substitutional W on the Al site at the Σ3 (111)[1-10] symmetric tilt grain boundary of CsCl-type RhAl, 1 solute atom per 0.61 nm² by DFT-r2SCAN (remark: not checked against measurements; the fracture surfaces are metastable) -> ΔW_sep per solute atom (Rice-Wang), solute at the most stable site of either fracture surface, negative for embrittlement -1.42 eV, Δ(2γ_int), solute at its most stable site on either fracture surface -0.37 J m⁻², surface binding energy of the solute with respect to a substitutional site in bulk RhAl, most stable site on either fracture surface, negative for binding -1.95 eV
Ti at the coincidence interface of Mo(110) with Si-terminated 3C-SiC(111), one solute atom per 0.84 nm², matched at 6:5 surface cells, rotated by 19.5°, SiC strained by 2.3% and 0.2% by RPBE (remark: the same calculation in r2SCAN missed its lab check; an idealized interface, with no sites tried inside the SiC) -> change in ideal work of separation per segregant atom, Rice-Wang thermodynamic model, segregant on the Mo fracture surface (negative if embrittling) 0.03 eV
Cl substituting for Mo at the coincidence interface of tetragonal MoSi2(110) with bcc Ta(110), areal solute density 1/1.06 nm⁻², commensurate 3:7 surface cells, θ = 24.7°, ε(Ta) = 1.4%, -3.1% by DFT-r2SCAN (remark: this method missed its lab check; an idealized interface, with no sites tried inside the Ta; a lower, rearranged form isn't counted; the conductor would break within itself first) -> change in ideal work of separation per segregant atom, Rice-Wang thermodynamic model, segregant on the Ta fracture surface (negative if embrittling) -5.53 eV, change in work of separation per unit area (solute on the Ta fracture surface) -0.83 J m⁻²
Ru(0001)/β-Si3N4(0001) CSL heterointerface containing Cu, interfacial solute density of one atom per 1.58 nm², 25:3 surface cells in coincidence at 30°, Si3N4 side strained by 2.6% and 2.6% by DFT-r2SCAN (remark: this method missed its lab check; an idealized interface, with no sites tried inside the Si3N4; may not be fully relaxed; includes a transfer of charge that parted faces wouldn't have) -> Rice-Wang embrittlement energy per solute atom, signed negative for embrittlers and positive for cohesion enhancers, solute ending up on the Si3N4 fracture surface 0.78 eV, ΔW_sep/A, solute on the Si3N4 fracture surface 0.08 J m⁻²
B at the coincidence interface of Cu(111) with N-terminated TiN(111), one solute atom per 0.66 nm², matched at 4:3 surface cells, rotated by 30°, TiN strained by -2.4% and -2.4% by RPBE (remark: the same calculation in r2SCAN missed its lab check; an idealized interface, with no sites tried inside the TiN) -> change in ideal work of separation per segregant atom, Rice-Wang thermodynamic model, segregant on the Cu fracture surface (negative if embrittling) 1.26 eV
silicon at the coincidence-lattice interface of rhodium (111) with the tantalum-terminated (0001) face of WC-type TaN, interfacial solute density of one atom per 1.00 nm², 16:13 surface cells in coincidence at 13.9°, TaN side strained by 1.5% and 1.5% by RPBE (remark: the same calculation in r2SCAN missed its lab check; an idealized interface, with no sites tried inside the TaN; the conductor would break within itself first) -> change in ideal work of separation per segregant atom, Rice-Wang thermodynamic model, segregant on the Rh fracture surface (negative if embrittling) -0.51 eV
P at the (11-23)[1-100] symmetric tilt grain boundary of hcp Ru, 1 solute atom per 0.83 nm² by DFT-PBEsol (remark: only its sign in r2SCAN was checked against measurements) -> Rice-Wang change in work of separation per solute atom, solute left in its as-cleaved position (negative if embrittling) -1.52 eV
Cl at the coincidence interface of Mo(110) with TiN(001), one solute atom per 0.84 nm², matched at 12:10 surface cells, rotated by 26.2°, TiN strained by -1.9% and -4.1% by RPBE (remark: the same calculation in r2SCAN missed its lab check; an idealized interface, with no sites tried inside the TiN; the fracture surfaces are metastable) -> change in ideal work of separation per segregant atom, Rice-Wang thermodynamic model, segregant on the Mo fracture surface (negative if embrittling) -3.59 eV